Computed values

r²SCAN, quasi-harmonic to first order predicts that GaZr4C2 (Cmcm) has an α_V/3 at room temperature (r2SCAN) of 6.4 ppm/°C, a mean α_L (r²SCAN, 300–1000 K) of 7.2 ppm/°C, an average Grüneisen parameter at room temperature (r2SCAN) of 1.39 and a thermal pressure coefficient αK_T at room temperature calculated with r²SCAN of 3.02 MPa/K.

r²SCANh, of the electrons alone, at long wavelengths gives Ba2V2O7 (barium divanadate) (P-1) a linear birefringence of 0.050 and an optical refractive index of 1.818.

phonons at Γ and the response to a field (r²SCAN+rVV10) gives GaZnAgSe3 (Cm) a DC dielectric constant specified in the AMSET settings of 10.3 and an effective polar phonon frequency in energy units of 28 meV.

PBEsol predicts that L12 GaFe3 has a mean spin polarisation of the phonon-limited current of 40 %, a largest phonon-limited transport spin polarisation along any direction of 40 %, a magnitude of the average transport spin polarization (electron–phonon scattering only) of 40 % and an electron-phonon resistivity at room temperature along the direction of highest conductivity of 21.61 micro-ohm cm.

HSE06, on the structure from r²SCAN+U, of the electrons alone, at long wavelengths predicts that GeV3O9 (Cc) has a linear birefringence of 0.073 and an optical refractive index of 2.035.

r²SCAN+U, with HSE06's ε∞ gives WNiSrBaO6 (F-43m) a static dielectric constant of 22.7.

r²SCAN, of the electrons alone, at long wavelengths predicts that MgGaO(BO3) (Pnma) has a linear birefringence of 0.038 and an optical refractive index of 1.775.

r2SCAN gives the (11-21) surface of ULu2O6 (P321) a surface energy per unit area of 1.09 J/m2.

r2SCAN predicts that Sr2Ta2O7 (strontium pyrotantalate) (Fd-3m) has a mass density of 7.16 g/cm³, a decomposition energy (negative if stable) of 56 meV atom⁻¹ and an atomisation energy per atom of 6.85 eV/atom.

r2SCAN predicts that Zn3Pt4Hf (Pmma) has a B_0 of 195 GPa.

r2SCAN predicts that Pd4GeSb (Pnma) has a ΔE_f of -0.47 eV/atom.

strained cells' stresses (r²SCAN+rVV10) predicts that IrTe6I3 (R-3c) has a P-wave modulus (AMSET input) of 33 GPa.

r2SCAN predicts that Mn2Ge (P63/mmc) has a calculated E_g of 0.00 eV.

r2SCAN gives the (221) surface of Ti6InBi (Pm-3) a surface energy per unit area of 1.67 J/m2.

r2SCAN predicts that Fe3Mn5 (Cmmm) has a B_0 of 120 GPa.

r2SCAN gives the (110) surface of BeCu2SiTe4 (I-4) (remark: may be polar) a surface energy per unit area of 0.45 J/m2.

r²SCAN+rVV10 gives Bi2CoY6 (Imm2) a median-to-maximum ratio of the plasma frequencies along the three principal axes of 0.90, a solar absorptance of a flat surface of 53 %, a daylight transmittance at a film thickness of 10 nm of 36 %, a LSPR quality factor −ε′/ε″ (λ = 633 nm) of 0.00, a reflectance R at λ = 633 nm of 45 % and a variation of reflectance R with polarisation at 633 nm of 2 points.

MPB, on r²SCAN with the gap of HSE06 gives Ti2PbO5 (Pmmn) a lower wavelength bound of a waveguide's anomalous-dispersion regime of 616 nm.

r2SCAN predicts that CuGePS (R3m) has a r2SCAN λ_ep at a hole doping of 0.1 h⁺/atom of 0.15, a logarithmic average phonon frequency ω_log at 0.1 holes per atom in r2SCAN of 16.2 meV, a T_c (anisotropic, r2SCAN, 0.1 holes/atom) of 0.0 K and a superconducting critical temperature T_c at a hole concentration of 0.1 per atom in r2SCAN of 0.0 K.

HSE06 gives SnCaI4 (C2/m) a calculated E_g of 2.99 eV.

r²SCAN, intrinsic part, bands filled at 300 K predicts that tetragonal pentatungsten trisilicide has an unconventional spin Hall conductivity (r²SCAN, spin polarisation along the spin flow) of 160 ħ/e S/cm and a spin-Hall conductivity (SHC) at the r²SCAN level of -160 ħ/e S/cm.

r2SCAN predicts that the (321) surface of Ag2Mg4La (I4/mmm) has a surface energy per unit area of 0.80 J/m2.

PBEsol predicts that Sc5S7 (C2/m) (wavelength: 633, thickness: 10) has a mean absorption cross section per unit volume of a small sphere in water at wavelengths from 400 to 700 nm of 4.5 μm² per μm³, a mean absorption cross section per unit volume of a small sphere in water at wavelengths from 700 to 1350 nm of 4.8 μm² per μm³ and an average interband ε_2 from 800 to 2500 nm of 4.5.

the bands' velocities (r²SCAN, with PBEsol's spin-orbit correction) gives La3As2Te (C2/m) (spin-orbit: if heavy) a Drude plasma frequency from r2SCAN, SOC-corrected where applicable of 3.41 eV.